Computed values

According to r2SCAN+D3(BJ)-ATM, corundum-type Ti2O3 has a DOS near EF (about ±0.2 eV) of 0.443 states/eV per atom.
According to HSEsol, tetragonal TiPdAu in I4mm, tetragonal ((110) plane strained biaxially by -1.5%, remaining dimensions unchanged) has a DOS near EF (about ±0.2 eV) of 0.321 states/eV per atom, a ⟨vF⟩ of 5.395 10⁵ m/s, an energy difference ΔE with respect to the unstrained lattice of 11.02 meV per atom and an average in-plane stress (σxx + σyy)/2 (tensile > 0) of -7.986 GPa.
According to HSE06 hybrid DFT, tetragonal TaNi6Cd in P4/mmm, tetragonal has a DOS near EF (about ±0.2 eV) of 0.472 states/eV per atom.
At the PBEsol+SOC level, monoclinic ZnV2Te4 in C2/m, monoclinic shows a DOS near EF (about ±0.2 eV) of 0.335 states/eV per atom, a highest spin moment of any atom of 2.003 μ_B and a max. abs. orbital moment on a single atom of 0.006 μ_B.
According to optPBE-vdW, Ga4AsBi3 in R3m has a DOS near EF (about ±0.2 eV) of 0.134 states/eV per atom.
At the r2SCAN meta-GGA level, hexagonal Ta2Hf2MoP5 in P-6m2, hexagonal shows a DOS near EF (about ±0.2 eV) of 0.577 states/eV per atom.
According to HSE06 hybrid DFT, rhombohedral BaRh2Sn in R-3m, rhombohedral (under uniaxial strain of -1.5% in the [0001] direction) has a DOS near EF (about ±0.2 eV) of 0.385 states/eV per atom, a ⟨vF⟩ of 6.249 10⁵ m/s, an energy difference ΔE with respect to the unstrained lattice of 1.231 meV per atom and a uniaxial stress (tension positive) of -1.197 GPa.
At the r2SCAN+D3(BJ) level, orthorhombic IrPtAl2 in Cmme, orthorhombic (fixed IrCuAl2 cell) shows a DOS near EF (about ±0.2 eV) of 0.400 states/eV per atom.
According to AM05, Nb2AuC in R-3m (+1% biaxial strain in the (10-10) plane) has a DOS near EF (about ±0.2 eV) of 0.501 states/eV per atom and a ⟨vF⟩ of 4.713 10⁵ m/s.
At the r2SCAN-L level, Cd3N in P-6m2 shows a DOS near EF (about ±0.2 eV) of 0.559 states/eV per atom and a ⟨vF⟩ of 4.619 10⁵ m/s.
At the HISS level, monoclinic CuTe2S in Cm, monoclinic (fixed AgTe2S cell) shows a DOS near EF (about ±0.2 eV) of 0.236 states/eV per atom and a ⟨vF⟩ of 5.628 10⁵ m/s.
According to DFT-LDA, PdAuZn in I4mm has a DOS near EF (about ±0.2 eV) of 0.281 states/eV per atom and a ⟨vF⟩ of 9.198 10⁵ m/s.